Calculated properties

At the r²SCAN level, Cd on Zn's site at the intrinsic stacking fault on (111) in cubic ZnSe (zinc selenide) in F-43m (charge state 0) shows a net atomic charge of Cd from Bader analysis, site nearest the fault plane of 0.81 e, a d_min(Cd–X) at the site nearest the fault plane, X = any neighboring atom of 2.615 Å, a net atomic charge of Cd from Bader analysis, far from the fault of 0.80 e, a nearest-neighbor distance of Cd far from the fault of 2.611 Å and a relaxation volume far from the fault of 11.0 Å^3. According to r²SCAN, an extra Cd atom in organosilicate glass (SiCOH) with CH2 as a quarter of its bridges (net charge 0, mean of per-cell minimum-energy sites) (remark: the glass is a bond-switching model) has a net Bader charge of Cd of 0.08 e and a total spin magnetic moment of 0 μ_B. At the r2SCAN (VASP) level, Cd on In's site at the intrinsic stacking fault on (111) in cubic InAs (indium arsenide) in F-43m (charge state -1) shows a net atomic charge of Cd from Bader analysis, site nearest the fault plane of 0.6 e, a minimum Cd–As separation for the site nearest the fault plane of 2.644 Å, an off-center displacement of Cd at the site closest to the fault plane of 0.01 Å, a net atomic charge of Cd from Bader analysis, far from the fault of 0.6 e, a shortest Cd–As bond length far from the fault of 2.639 Å and a Cd off-site displacement (far from the fault plane) of 0.01 Å. At the r2SCAN+rVV10 level, single cadmium adatom on suspended monolayer MoSe2 (1H polytype) without defects (in its adsorbed configuration) shows a net Bader charge of Cd of 0.09 e, a Hirshfeld-partitioned spin magnetization on Cd of 0.00 μ_B, a total spin magnetic moment of 0 μ_B and a minimum Cd–Se separation of 3.45 Å.